DFT results

Calculations on Ag2Fe4Se2S5 in C2, #5 (transition: Néel) with r2SCAN fit to orders, mean field yield a mean-field T_N from exchange constants fitted to magnetic orderings of 1726 K.

Calculations on Hg3MnS2F6 in P-3m1 with r2SCAN+rVV10 fit to orders, mean field yield a mean-field T_N from exchange constants fitted to magnetic orderings of 3 K.

Calculations on KMn2CuAs2 in I41md (transition: Néel) with r2SCAN fit to orders yield a mean-field T_N from exchange constants fitted to magnetic orderings of 1149 K, a Curie–Weiss temperature Θ_CW from exchange parameters fitted to magnetic orderings of -2061 K, a spin-wave bandwidth (total-energy mapping method) of 149 meV and a magnon velocity from energy mapping of 36.7 km/s.

With r2SCAN+U fit to orders, mean field, we obtain for CsCoO2 in Pnma, #62 (transition: Néel) a mean-field T_N from exchange constants fitted to magnetic orderings of 1310 K.

With r2SCAN+rVV10 fit to orders, mean field, we obtain for ReBr2Cl2 in Fdd2 (transition: Néel) a mean-field T_N from exchange constants fitted to magnetic orderings of 133 K.

Calculations on Cs2NaFe3O6 in C2 (transition: Néel) with r2SCAN fit to orders yield a mean-field T_N from exchange constants fitted to magnetic orderings of 1995 K, a Curie–Weiss temperature Θ_CW from exchange parameters fitted to magnetic orderings of -2048 K, a spin-wave bandwidth (total-energy mapping method) of 211 meV and a magnon velocity from energy mapping of 66.3 km/s.

With r2SCAN+U fit to orders, mean field, we obtain for LiMnO2 (lithium manganese dioxide) in I4_1/a, #88 (transition: Néel) a mean-field T_N from exchange constants fitted to magnetic orderings of 130 K.

Calculations on Co2PtS3 in P-4m2, #115 with r2SCAN+rVV10 fit to orders, mean field yield a mean-field T_N from exchange constants fitted to magnetic orderings of 617 K.